Task: estimate the r2SCAN+rVV10 result for a Ge atom (bonded to 4 Cl, and to N of the surface) of intact adsorbed GeCl4 on β-Si3N4(0001) surface with 6.0 NH2 and 6.0 NH groups per nm² (coverage 0.67 per nm²) (remark: a bond of the surface opens).
Answer: minimum Ge–Cl bond length 2.18 angstrom, longest Ge-Cl bond distance 2.37 angstrom, germanium–nitrogen bond distance to the surface 1.85 angstrom and z − z(top heavy atom of the adsorbate-free surface) 1.8 angstrom

Task: estimate the r2SCAN+rVV10 result for a Ge atom (in Cl3Ge; bonded to 3 Cl, and to Ir of the surface) of reacted GeCl4 (split into Cl3Ge (on Ir) and Cl (on Ir)) on Ir(111) (clean surface) (coverage 0.98 per nm²) (remark: other products may be lower).
Answer: minimum Ge–Cl bond length 2.14 angstrom, longest Ge-Cl bond distance 2.30 angstrom, germanium–iridium bond distance to the surface 2.34 angstrom and z − z(top heavy atom of the adsorbate-free surface) 2.3 angstrom